First-principles data

With r²SCAN, we obtain for SrF2 (Fm-3m) (fluorite structure, (111)[11-2] shear, other stress components relaxed) a distance between the Sr-F neighbours that the load stretches most (at 17.5% shear strain) of 2.627 Å and a distance between the Sr-F neighbours that the load stretches most (at 21% shear strain) of 2.659 Å.